DFT results

compound; symmetry; functional; V/N [Å³ per atom]
TiMoH; Cm; MACE-MPA-0 (machine-learned potential); 11.6